Simulation summary

Compound & Space group & System & Theory & Boron-11 quadrupole coupling constant (QCC) [MHz] & Asymmetry of the EFG tensor & Voronoi spin population of the atom [electrons] & PAW-sphere s spin population of the atom [electrons] & Site-projected net spin of p character (PAW sphere) [electrons] \\
\hline
BN & F-43m & C on N's site next to C on N's site, charge +1, spin 1/2, about C2v symmetry, nucleus: B with 2 N at 1.51 Å and 2 C at 1.59 Å, 1.59 Å from the atom with the most spin & hybrid DFT (HSE06) & 0.88 & 0.07 & -0.017 & -0.002 & -0.020 \\
beta-silicon nitride & P6₃/m & Ti at the Si position next to B at the Si position, charge 0, spin 1/2, about Cs symmetry, nucleus: B with 4 N at 1.57 to 1.63 Å, part of the defect, 1.63 Å from the atom with the most spin & hybrid DFT (HSE06) & -0.59 & 0.87 & -0.011 & -0.004 & -0.012 \\